{"formula": "Ge3N4", "case": "(0001) film, about 8 Å thick, with Sb for the outermost N", "xc": "GGA-PBEsol", "electron affinity χ [eV]": 4.4}
{"formula": "Ga2Al3As3Sb2(100) slab", "sg": "Imm2", "case": "4.1 Å slab", "xc": "r²SCAN", "electron affinity χ [eV]": 3.8}